compound & symmetry & functional & calculated bandgap energy [eV] \\
\hline
HfS4V & Pc & SCAN & 0.00 \\